Calculated properties

formula, symmetry, method, result
hexagonal Gd3NiPdAgIn3, "P-6, #174", r²SCAN, formation enthalpy -0.62 eV atom⁻¹
orthorhombic La2TeO6, "P212121, #19", r2SCAN shifted to the HSE06 gap, "E_onset (direct absorption, α = 1/μm) 5.41 eV; calculated optical absorption onset relative to E_g 0.39 eV; E_onset (direct absorption, α = 10/μm) 5.96 eV; direct contribution to the absorption coefficient at 589 nm 0.00 per μm; ideal solar cell efficiency for a 0.5 μm thick absorber with direct absorption only 0.0 %"
monoclinic Tl2RuCl4F2, "C2/m, #12", r2SCAN+rVV10, calculated E_g^dir 0.80 eV; calculated band-gap energy (incl. SOC) 0.75 eV
tetragonal MgPt5Ge, "P4/mmm, #123", r²SCAN, bulk modulus K 201 GPa